Calculated properties

[r2SCAN] Ag₃GaSr₂Zn₄ in P4̄m2, No. 115: electric field gradient Vzz at Sr = 1.57 ×10²¹ V/m², EFG asymmetry parameter η at the Sr site = 0.21, magnitude of CQ(Sr) = 11.6 MHz, highest NQR transition frequency for Sr = 1.92 MHz, electric field gradient Vzz at Ga = -2.91 ×10²¹ V/m², EFG asymmetry parameter η at the Ga site = 0.00
[r2SCAN] GeSiY in Cmcm, No. 63: electric field gradient Vzz at Si = -1.92 ×10²¹ V/m², EFG asymmetry parameter η at the Si site = 0.38